Computed values

With DFT (LDA), we obtain for CrNbO4 (chromium niobate) (space group Cmmm, no. 65) (on the lattice of TiNbO4) a mean density of states in a window of roughly ±0.2 eV centred on E_F of 0.268 states/eV per atom, a spin polarization P close to the Fermi level of 77.14 % and a largest on-site spin moment of 2.676 μ_B.

Calculations on Ni2TeSe2O8 (space group C2/c) with PBE+U yield a total magnetic moment per atom of 0.0 Bohr magnetons per atom.

Calculations on ordered Hf0.5Zr0.5N (space group P4/mmm, no. 123) with DFT-r2SCAN (remark: doubtful: it includes the strain energy of another functional's geometry) yield a formation energy per atom of -2.0 eV/atom.

With DFT-PBEsol, we obtain for rock-salt tin telluride (space group Fm-3m, no. 225) (-1% biaxial strain in the (110) plane) an energy relative to the unstrained structure of 2.087 meV per atom and an average in-plane normal stress (+ tensile, − compressive) of -1.000 GPa.

With DFT-PBE, we obtain for ordered Fe2Sb0.5As0.5 (space group F-43m, no. 216) a volume per atom of 15 Å^3/atom.

Calculations on niobium tungsten molybdenum sulfide (NbWMo2S8) (space group P-6m2, no. 187) with optB88-vdW (remark: doubtful: it includes the strain energy of another functional's geometry) yield a formation energy per atom of -1.1 eV/atom.

With PBE+U, we obtain for Gd3WB7 (space group Cmcm) a total magnetic moment per atom of 0.0 Bohr magnetons per atom.

Calculations on niobium tungsten selenide (NbWSe4) (space group P-6m2, no. 187) with DFT-r2SCAN yield a calculated band gap of 0.0 eV.

Calculations on face-centered cubic barium with r2SCAN+D4 yield a mean density of states in a window of roughly ±0.2 eV centred on E_F of 1.495 states/eV per atom, a mean magnitude of the group velocity on the Fermi surface of 2.405 10⁵ m/s, an elastic stiffness coefficient c11 of 5.81 GPa, an elastic stiffness coefficient c12 of 8.60 GPa and an elastic stiffness coefficient c44 of 8.28 GPa.

Calculations on ZrSb2 (space group Fddd) with DFT-r2SCAN yield a mean density of states in a window of roughly ±0.2 eV centred on E_F of 0.615 states/eV per atom.

With DFT-PBE, we obtain for ordered Ba0.5Ca0.5FCl (space group R-3m, no. 166) (at 4 GPa) a calculated band gap of 3.2 eV.

With DFT-PBE, we obtain for the V-Re-Ir compound VReIr6 (space group P-6m2, no. 187) (-1.5% biaxial strain in the (10-10) plane) a mean density of states in a window of roughly ±0.2 eV centred on E_F of 0.651 states/eV per atom, an energy relative to the unstrained structure of 14.87 meV per atom and an average in-plane normal stress (+ tensile, − compressive) of -11.42 GPa.

Calculations on tantalum niobium molybdenum carbide (Ta2NbMoC4) (space group C2/m, no. 12) (+1.5% biaxial strain in the (100) plane) with DFT-PBEsol yield a mean density of states in a window of roughly ±0.2 eV centred on E_F of 0.313 states/eV per atom, an energy relative to the unstrained structure of 8.334 meV per atom and an average in-plane normal stress (+ tensile, − compressive) of 8.736 GPa.

With WC, we obtain for HfW2N3 (space group P2/m) a mean density of states in a window of roughly ±0.4 eV centred on E_F of 0.537 states/eV per atom.

Calculations on cobalt platinum ruthenium silicide (CoPt2RuSi4) (space group Pm, no. 6) with DFT (LDA) yield a mean density of states in a window of roughly ±0.2 eV centred on E_F of 0.298 states/eV per atom and a largest on-site spin moment of 0.000 μ_B.

With DFT-PBE, we obtain for the Pt-Ni compound PtNi3 (space group Cmmm, no. 65) (+1.5% shear strain between [010] and [100]) a mean density of states in a window of roughly ±0.2 eV centred on E_F of 1.587 states/eV per atom, a spin polarization P close to the Fermi level of -71.15 %, a largest on-site spin moment of 0.820 μ_B, an energy relative to the unstrained structure of 1.099 meV per atom and a shear stress τ of 1.911 GPa.

Calculations on the Sc-Ir-Co compound Sc11IrCo3 (space group Fm-3m, no. 225) with DFT-PBE yield a largest on-site spin moment of 0.000 μ_B.

With DFT (LDA), we obtain for Ru2MnPt3Ni2 (space group Cmmm) (remark: doubtful: it includes the strain energy of another functional's geometry) a formation energy per atom of 0.1 eV/atom.

Calculations on ordered Sc0.75Al0.25N (space group P2_1/m, no. 11) (-2.4% biaxial strain in the (001) plane) with PET-MAD-S 1.6 (machine-learned potential) yield a volume per atom of 10 Å^3/atom.

Calculations on ordered Zn0.5Cd0.5Ge0.5Si0.5O3 (space group R3, no. 146) with HSE06@PBE yield a calculated band gap of 4.2 eV.

Calculations on niobium boride (Nb3B4) (space group Immm, no. 71) (-3% biaxial strain in the (001) plane) with DFT-PBE yield a mean density of states in a window of roughly ±0.2 eV centred on E_F of 0.289 states/eV per atom, an energy relative to the unstrained structure of 37.74 meV per atom and an average in-plane normal stress (+ tensile, − compressive) of -19.63 GPa.

Calculations on ordered Cd0.75Zn0.25Se0.5Te0.5 (space group P3m1, no. 156) with Stillinger-Weber (force field) yield a wavenumber of the lowest-lying optical phonon at the Brillouin zone centre (negative if imaginary) of 40.90 cm-1.

Calculations on CSi3O8 (space group P3m1, no. 156) with MACE-MPA-0+D3(BJ) (machine-learned potential) yield a formation energy per atom of -2.3 eV/atom.

With GLLB-SC, we obtain for ordered Si0.625Ge0.375 (space group P-43m, no. 215) (-1.2% biaxial strain in the (111) plane) a calculated band gap of 0.8 eV.